First-principles data

dissociation of adsorbed SiHCl into SiH* and Cl* on Si-terminated t-MoSi2(112) (tetragonal) / harmonic transition-state theory on optB88-vdW//rev-vdW-DF2 (remark: the same calculation in rev-vdW-DF2 missed its lab check on barriers; the surface itself rearranges) / 300 °C reverse rate constant per site at unit coverages, log10(k/s⁻¹) 7.7
reaction Rh(CO)* → Rh* + CO* on Rh(111) precovered with 9.9 AlCl per nm², supercell area of 1.01 nm² / harmonic transition-state theory on RPBE//rev-vdW-DF2 (remark: the layer rearranges into a higher form than its reference, and a lower one may exist; an adsorbed state may be short-lived) / 300 °C reverse rate constant per site at unit coverages, log10(k/s⁻¹) 12.5
elementary step Co(CH3C(O)CHC(CH2)O)* ⟶ Co* + CH3C(O)CHC(CH2)O* on Al/Co-terminated CoAl(110) / harmonic transition-state theory on rev-vdW-DF2 (remark: this method missed its lab check on barriers; the program warned about an electronic state; the saddle has no imaginary mode on a rigid slab) / 300 °C reverse rate constant per site at unit coverages, log10(k/s⁻¹) 8.5
reaction HCl* + O* → OH* + Cl* on Al-terminated γ-TiAl(110) / harmonic transition-state theory on optB88-vdW//rev-vdW-DF2 (remark: the same calculation in rev-vdW-DF2 missed its lab check on barriers; a lower minimum than the products' lies just after the saddle) / 300 °C reverse rate constant per site at unit coverages, log10(k/s⁻¹) 10.6
cleavage of iodine from surface-bound SiI4, with SiI3 and I both staying adsorbed, on CoSi2(111) terminated by silicon / harmonic transition-state theory on RPBE//rev-vdW-DF2 / 300 °C reverse rate constant per site at unit coverages, log10(k/s⁻¹) -0.1 / log10 of the reactive sticking coefficient at 300 °C -10.6
reaction Ir(cyclo[CH2CHCHCHCHCH])(MeCp)* → Ir(MeCp)* + cyclo[CH2CHCHCHCHCH]* on Ir(211) / harmonic transition-state theory on optB88-vdW//rev-vdW-DF2 (remark: the same calculation in rev-vdW-DF2 missed its lab check on barriers; an earlier saddle may be higher) / 300 °C reverse rate constant per site at unit coverages, log10(k/s⁻¹) 6.0
MoHO2I* dissociation to MoO2I* + H* at the (110) surface of molybdenum / harmonic transition-state theory on r²SCAN+rVV10//rev-vdW-DF2 (remark: the same calculation in rev-vdW-DF2 missed its lab check on barriers; a bond is so stretched that an adsorbate may be little more than its pieces) / 300 °C reverse rate constant per site at unit coverages, log10(k/s⁻¹) 7.5
the reaction SiH2(CH3)2* → SiH2CH3* + CH3* on Ru(0001) / harmonic transition-state theory on RPBE//rev-vdW-DF2 (remark: a bond is so stretched that an adsorbate may be little more than its pieces; it probably has a faster way to split; only an estimate, as no saddle converged; a reactant or product has no intact minimum) / 300 °C reverse rate constant per site at unit coverages, log10(k/s⁻¹) 4.8
reaction Mo((CH3)3CNH)N* → Mo((CH3)3CN)N* + H* on Mo/N-terminated β-Mo2N(001) / harmonic transition-state theory on r²SCAN+rVV10//rev-vdW-DF2 (remark: the same calculation in rev-vdW-DF2 missed its lab check on barriers; the program warned about an electronic state) / 300 °C reverse rate constant per site at unit coverages, log10(k/s⁻¹) 1.8
CCN* → CN* + C* step on the tetragonal WSi2(112) surface with Si termination / harmonic transition-state theory on optB88-vdW//rev-vdW-DF2 (remark: the same calculation in rev-vdW-DF2 missed its lab check on barriers; the surface itself rearranges) / 300 °C reverse rate constant per site at unit coverages, log10(k/s⁻¹) 4.6
reaction Ni(Me-amd)* → Ni* + Me-amd* on Al/Ni-terminated NiAl(110) precovered with 4.3 CN per nm², 0.94 nm² cell, Me-amd: N,N'-dimethylacetamidinate / harmonic transition-state theory on r²SCAN+rVV10//rev-vdW-DF2 (remark: the same calculation in rev-vdW-DF2 missed its lab check on clean surfaces' barriers; the layer rearranges into a higher form than its reference, and a lower one may exist; the saddle has no imaginary mode on a rigid slab; the search may have missed a lower arrangement of the layer) / 300 °C reverse rate constant per site at unit coverages, log10(k/s⁻¹) 5.2
adsorbed Ru(CH3)Cl3 + adsorbed H → adsorbed RuCl3 + adsorbed CH4 on Al-terminated RuAl(100) / harmonic transition-state theory on rev-vdW-DF2 (remark: this method missed its lab check on barriers; a bond is so stretched that an adsorbate may be little more than its pieces) / 300 °C reverse rate constant per site at unit coverages, log10(k/s⁻¹) 5.8
cleavage of bromine from surface-bound SiBrCl3, with SiCl3 and Br both staying adsorbed, on TaSi2(10-12) terminated by silicon / harmonic transition-state theory on RPBE//rev-vdW-DF2 / 300 °C reverse rate constant per site at unit coverages, log10(k/s⁻¹) 0.5 / log10 of the reactive sticking coefficient at 300 °C -12.2
reaction BC* → B* + C* on Si-terminated C54-TiSi2(111) / harmonic transition-state theory on RPBE//rev-vdW-DF2 (remark: the surface itself rearranges; the saddle has no imaginary mode on a rigid slab) / 300 °C reverse rate constant per site at unit coverages, log10(k/s⁻¹) 2.7
reaction Si3H8* + I* → SiH3SiH2SiH2* + HI* on Si-terminated ZrSi2(021) (axes c < a < b) / harmonic transition-state theory on optB88-vdW//rev-vdW-DF2 (remark: the same calculation in rev-vdW-DF2 missed its lab check on barriers; the barrier may be too low, as DFT didn't follow the whole path) / 300 °C reverse rate constant per site at unit coverages, log10(k/s⁻¹) 5.0
SiCl2I* -> SiClI* + Cl* on δ-Ni2Si(100) with Ni termination, in the b < a < c setting / harmonic transition-state theory on RPBE//rev-vdW-DF2 (remark: an adsorbate has partly split) / 300 °C reverse rate constant per site at unit coverages, log10(k/s⁻¹) 7.9
the reaction CH3OH* + O* → CH3O* + OH* on W(110) / harmonic transition-state theory on RPBE//rev-vdW-DF2 / 300 °C reverse rate constant per site at unit coverages, log10(k/s⁻¹) 9.9
cleavage of bromine from surface-bound SiBr3N(CH3)2, with SiBr2N(CH3)2 and Br both staying adsorbed, on NbSi2(10-12) terminated by silicon / harmonic transition-state theory on RPBE//rev-vdW-DF2 / 300 °C reverse rate constant per site at unit coverages, log10(k/s⁻¹) -2.6 / log10 of the reactive sticking coefficient at 300 °C -14.3
dissociation of adsorbed HCN into adsorbed CN and H on the Si/Ti-terminated Ti5Si3(0001) surface / harmonic transition-state theory on RPBE//rev-vdW-DF2 (remark: the program warned about an electronic state; its magnetic state may differ from rev-vdW-DF2's) / 300 °C reverse rate constant per site at unit coverages, log10(k/s⁻¹) -2.2
surface reaction Ta(CH3)3Cl2(ads) + AlH3(ads) → Ta(CH3)3Cl(ads) + AlH3Cl(ads) on Al-terminated Al3Ta(110) / harmonic transition-state theory on r²SCAN+rVV10//rev-vdW-DF2 (remark: the same calculation in rev-vdW-DF2 missed its lab check on barriers; a lower path, on which other bonds change too, may exist) / 300 °C reverse rate constant per site at unit coverages, log10(k/s⁻¹) -10.2
Al(CH3)3* + CuCl* -> Al(CH3)3Cl* + Cu* on Al-terminated θ-CuAl2 (001) / harmonic transition-state theory on optB88-vdW//rev-vdW-DF2 (remark: the same calculation in rev-vdW-DF2 missed its lab check on barriers; the surface itself rearranges) / 300 °C reverse rate constant per site at unit coverages, log10(k/s⁻¹) 9.4
the reaction RhCl2* → RhCl* + Cl* on Si-terminated MnP-type RhSi(011) (axes b < a < c) / harmonic transition-state theory on r²SCAN+rVV10//rev-vdW-DF2 (remark: the same calculation in rev-vdW-DF2 missed its lab check on barriers; no saddle was found on the path) / 300 °C reverse rate constant per site at unit coverages, log10(k/s⁻¹) 8.9
SiH3CH2CHCH2* → CH2CHCH2* + SiH3* reaction on silicon-terminated IrSi(011) (axes b < a < c) / harmonic transition-state theory on optB88-vdW//rev-vdW-DF2 (remark: the same calculation in rev-vdW-DF2 missed its lab check on barriers; it probably has a faster way to split) / 300 °C reverse rate constant per site at unit coverages, log10(k/s⁻¹) -8.8 / log10 of the reactive sticking coefficient at 300 °C -7.6
decomposition of adsorbed Al(CH3)Cl2 to adsorbed AlCl2 and adsorbed CH3 on the Co(0001) surface / harmonic transition-state theory on rev-vdW-DF2 (remark: this method missed its lab check on barriers; no saddle, as the path falls straight to the products; a reactant or product has no intact minimum) / 300 °C reverse rate constant per site at unit coverages, log10(k/s⁻¹) 9.3